## Hf5Mg3O13 (space group No. 148), (40-41) slab
r2SCAN results
valence band maximum below the vacuum level: 6.4 eV

## NaAgSc2O4 (space group P-3m1), (01-12) surface
r2SCAN+rVV10 results
valence band maximum below the vacuum level: 4.8 eV

## gadolinium pyrosilicate (Gd2Si2O7) (space group No. 62), (100) slab
r2SCAN results
valence band maximum below the vacuum level: 7.4 eV

## NaSr3AlAs2Se2 (space group P2/m), (113) surface
r2SCAN+rVV10 results
valence band maximum below the vacuum level: 3.8 eV

## indium selenide chloride (InSeCl) (space group No. 14), (100) slab
r2SCAN+rVV10 results
valence band maximum below the vacuum level: 6.9 eV

## Cu2WS4 (space group P-42m), (001) surface
r2SCAN results
valence band maximum below the vacuum level: 5.9 eV

## BaLaCuS3 (space group Pnma), (101) surface
r2SCAN results
valence band maximum below the vacuum level: 4.3 eV

## AlCoO3 (space group No. 148), (01-12) slab, NSP calculation
r2SCAN results
valence band maximum below the vacuum level: 5.7 eV

## copper germanate (CuGeO3) (space group No. 11), (001) slab
r2SCAN+U+rVV10 results
valence band maximum below the vacuum level: 7.3 eV

## MgLaSrSbO6 (space group No. 7), (010) slab
r2SCAN results
valence band maximum below the vacuum level: 6.1 eV

## ThGd2SiO4N2 (space group No. 36), (110) slab
r2SCAN results
valence band maximum below the vacuum level: 3.6 eV

## CdCu2SiS4 (space group No. 12), (10-1) slab
r2SCAN+rVV10 results
valence band maximum below the vacuum level: 5.2 eV